First-principles data

| formula | space group | system | theory | remark | mean electron mass [m_e] |
|---|---|---|---|---|---|
| GeSc2Te4 | R-3m | - | rVV10 | - | 1.26 |
| Hf2O8TiZr | P-42m | +2.4% equibiaxial strain in (001), other strain components zero | PW91 | doubtful | 2.72 |
| O6PbSn2Sr | Pmm2 | - | PBE+D3(BJ) | - | 0.22 |
| Be4O7Te | F-43m | ε_biax = -0.5% in the (111) plane | PBEsol | - | 0.31 |
| CdBeSSe | P3m1 | - | PBE | - | 0.16 |
| defect chalcopyrite Ga2HgS4 | - | +2% [001] uniaxial strain, lateral dimensions fixed | SCAN | - | 0.21 |
| PtS4Sn | P-3m1 | ε_biax = +2.25% in the (0001) plane | rVV10 | doubtful: the gap is so narrow that the bands may be inverted | 0.38 |
| Al2AsSb | P-4m2 | - | PBE+D3 | - | 0.12 |
| Br2ClTl3 | P-6m2 | ε_biax = +1.2% in the (0001) plane | rSCAN | - | 0.30 |
| LaBi3O8 | Cm | - | vdW-DF2 | - | 1.82 |
| CdIn2MgO8Sc2 | Pm | - | PBEsol | - | 0.35 |
| Li2O11Ta4 | R-3c | - | PBEsol | - | 1.34 |
| MgO4Zn3 | Cc | ε_biax = -1% in the (001) plane | LDA | - | 0.22 |
| BrI2Rb3 | P-3m1 | same cell size and shape as K3BrI2 | PBE | - | 0.34 |
| AlGa7P8 | P-4m2 | ε_biax = +1.2% in the (001) plane | r²SCAN+D3(BJ) | - | 0.33 |
| CsKMgSe2 | P-4m2 | at 1.5 GPa | LDA | - | 0.31 |
| Al2InN4Y | I-4m2 | - | PBEsol | - | 0.16 |
| Br3ClNa4 | Pm-3m | +2% equibiaxial strain in (001), other strain components zero | optB88-vdW | - | 0.35 |
| Al3As2P | Imm2 | - | PBE | doubtful | 0.32 |
| Ba4GaO8Ta | C2/m | - | r2SCAN | doubtful | 1.42 |
| BaHf2O6Pb | Pmm2 | uniaxial [001] strain of +1.6% | SCAN | - | 0.97 |
| SrPbF4 | P4/nmm | - | rev-vdW-DF2 | - | 0.65 |
| CsCl-type CsH | Pm-3m | - | PBE+D3(BJ) | - | 0.39 |
| wurtzite AlN | P63mc | +1.2% shear strain between [0001] and [11-20] | r2SCAN | - | 0.31 |